Simulation summary

r2SCAN gives a UTaC2(112) slab (space group Pnma) a surface energy of 2.41 J/m2.
r2SCAN gives a Na2BiNbO6(20-25) slab (space group R3) (remark: may be polar) a surface energy of 0.97 J/m2.
r²SCAN+rVV10 gives NbO2F (space group P3121) a density of 4.01 g/cm³, an energy above competing phases of -18 meV/atom and a cohesive energy of 6.45 eV/atom. Measurements on NbO2F (Pm-3m) find a density of 4 g/cm³.
r2SCAN gives Mn3Al (space group Fm-3m) a net magnetic moment of 0.94 μB/atom.